DFT results

Pd2InAl3 in Fmm2 by GGA-PBEsol => E_form -0.49 eV per atom